Computed values

compound, space group, system, functional, remark, result
near-interface Si dangling bond (three Si–C back bonds) in SiO2/4H-SiC(1-100) after F addition, -, "interface 2, depth 0.4 Å on the 4H-SiC side", DFT (r2SCAN), "one site in one model; the site was built around H, so may be tight; a lower structure may be missing; not checked against measurements", binding energy (positive if bound) relative to interstitial F 5.1 Å into the 4H-SiC (Fermi level at the VBM of 4H-SiC) 4.54 eV; binding energy (positive if bound) relative to interstitial F 5.1 Å into the 4H-SiC (Fermi level at mid-gap of 4H-SiC) 5.68 eV; binding energy (positive if bound) relative to interstitial F 5.1 Å into the 4H-SiC (Fermi level at the CBM of 4H-SiC) 4.89 eV
monoclinic hafnium dioxide, P2_1/c, "point defect N_O, O sublattice position coordinated by 3 Hf atoms, mean separation 2.08 Å, total spin magnetization 1 μB (charge state +2), 0 μB (charge state +1), metastable state of the +1 defect", HISS, it has rearranged away from the named sites; one charge is never the lowest (negative U); this method missed its lab check, (2+/+) defect level above the top of the valence band 2.73 eV; (2+/+) defect level below the bottom of the conduction band 3.85 eV
wurtzite AlN with Lu on 8.33% of the cation sites, -, "(0001) film at -2% biaxial strain, one quasi-random Al44Lu4N48 cell, uniform polarization reversal through the layered hexagonal structure", r2SCAN+rVV10, this method missed its lab check; real films switch at far lower fields, "intrinsic coercive field from the maximum slope of the switching path, forward 44.6 MV/cm; intrinsic coercive field for backward switching, from the steepest slope of the energy path 44.7 MV/cm"
gas-phase reaction e + CClBrI → CBrI + Cl⁺ + 2e, -, -, B2GP-PLYP-D3(BJ)//ωB97X-D3(BJ), not checked against measurements, 0 K thermochemical limit for the reaction 15.95 eV